Calculated properties

gold (Fm-3m) by PET-MAD-S 1.6 (machine-learned potential) -> VRH shear modulus G 22.07 GPa, isotropic Young's modulus in the Voigt–Reuss–Hill (VRH) scheme 62.33 GPa, C11 140.4 GPa, C12 106.7 GPa, C44 26.44 GPa [observed: shear modulus = 27 GPa (fcc), Young's modulus = 78.5 GPa (fcc, hard-drawn metal), C11 = 192.44 GPa (single crystal, 296.5 K), C12 = 157 GPa (fcc), C44 = 41.5 GPa (single crystal)]
AlInN3Y (P3m1) by PET-OMat-S (machine-learned potential) -> VRH shear modulus G 80.89 GPa, isotropic Young's modulus in the Voigt–Reuss–Hill (VRH) scheme 209.6 GPa, C11 290.9 GPa, C12 136.9 GPa, C13 80.88 GPa, C33 356.7 GPa
HfCrN2 (P-6) by PET-OMat-S (machine-learned potential) (remark: not the ground state) -> VRH shear modulus G 104.8 GPa, isotropic Young's modulus in the Voigt–Reuss–Hill (VRH) scheme 272.5 GPa, C11 372.1 GPa, C12 204.7 GPa, C13 116.3 GPa, C33 427.8 GPa
Ge5N8Si (R-3m) by PET-MAD-S 1.6+D3(BJ) (machine-learned potential) -> VRH shear modulus G 185.2 GPa, isotropic Young's modulus in the Voigt–Reuss–Hill (VRH) scheme 446.2 GPa, C11 543.7 GPa, C12 133.1 GPa, C13 83.48 GPa, C33 579.8 GPa
Sn2SeO3 (R-3m) by SevenNet-l3i5 (machine-learned potential) -> VRH shear modulus G 34.14 GPa, isotropic Young's modulus in the Voigt–Reuss–Hill (VRH) scheme 87.54 GPa, C11 103.9 GPa, C12 35.24 GPa, C13 48.10 GPa, C33 143.5 GPa
PbSSeTe2Zn3 (Cm) by PET-OMat-S (machine-learned potential) -> VRH shear modulus G 13.13 GPa, isotropic Young's modulus in the Voigt–Reuss–Hill (VRH) scheme 35.13 GPa, ν_VRH 0.338, longitudinal wave speed cL in a polycrystal 3.077 km s⁻¹, polycrystalline transverse sound velocity 1.522 km s⁻¹, θD from the mean sound velocity 167.2 K
hexagonal cadmium telluride by PBE -> VRH shear modulus G 12.92 GPa, isotropic Young's modulus in the Voigt–Reuss–Hill (VRH) scheme 34.49 GPa, C11 53.05 GPa, C12 28.18 GPa, C13 22.35 GPa [observed: CdTe (F-43m): shear modulus = 14.2 GPa, Young's modulus = 38 GPa (polycrystal, 298 K)]
InGaS2 (P3m1) by PET-OMat-S+D3(BJ) (machine-learned potential) -> VRH shear modulus G 19.79 GPa, isotropic Young's modulus in the Voigt–Reuss–Hill (VRH) scheme 49.38 GPa, C11 90.04 GPa, C12 26.12 GPa, C13 10.64 GPa, C33 42.96 GPa
Li2S2V (P-4m2) by PET-OMat-S (machine-learned potential) -> VRH shear modulus G 15.26 GPa, isotropic Young's modulus in the Voigt–Reuss–Hill (VRH) scheme 39.97 GPa, C11 56.25 GPa, C12 34.78 GPa, C13 22.18 GPa, C33 47.86 GPa
GaN2Y (P-6m2) by PBEsol -> VRH shear modulus G 51.35 GPa, isotropic Young's modulus in the Voigt–Reuss–Hill (VRH) scheme 137.3 GPa, C11 190.1 GPa, C12 146.5 GPa, C13 83.47 GPa, C33 255.5 GPa
caesium sulphide (P6_3/mmc) by PET-MAD-S 1.6 (machine-learned potential) -> VRH shear modulus G 7.53 GPa, isotropic Young's modulus in the Voigt–Reuss–Hill (VRH) scheme 19.90 GPa, C11 34.30 GPa, C12 25.99 GPa, C13 8.34 GPa, C33 24.25 GPa
In3Ga2PAs4 (R3m) by PET-OMat-S (machine-learned potential) -> VRH shear modulus G 29.23 GPa, isotropic Young's modulus in the Voigt–Reuss–Hill (VRH) scheme 74.10 GPa, C11 96.02 GPa, C12 32.82 GPa, C13 28.26 GPa, C33 107.8 GPa
Li2HgSiTe4 (I-42m) by r2SCAN -> VRH shear modulus G 12.24 GPa, isotropic Young's modulus in the Voigt–Reuss–Hill (VRH) scheme 32.22 GPa, C11 43.21 GPa, C12 27.52 GPa, C13 21.81 GPa
C2Ge2Si3Sn (Cm) by MACE-MPA-0 (machine-learned potential) -> VRH shear modulus G 33.68 GPa, isotropic Young's modulus in the Voigt–Reuss–Hill (VRH) scheme 90.10 GPa, ν_VRH 0.338, longitudinal wave speed cL in a polycrystal 5.366 km s⁻¹, polycrystalline transverse sound velocity 2.656 km s⁻¹, θD from the mean sound velocity 350.9 K
Cu2CdZnO4 (P4/mmm) by SevenNet-l3i5 (machine-learned potential) -> VRH shear modulus G 47.64 GPa, isotropic Young's modulus in the Voigt–Reuss–Hill (VRH) scheme 130.0 GPa, C11 198.9 GPa, C12 140.8 GPa, C13 130.8 GPa, C33 233.2 GPa
In2Al5Sb7 (I-4m2) by SevenNet-l3i5 (machine-learned potential) -> VRH shear modulus G 15.36 GPa, isotropic Young's modulus in the Voigt–Reuss–Hill (VRH) scheme 41.07 GPa, C11 67.14 GPa, C12 26.50 GPa, C13 33.77 GPa, C33 55.73 GPa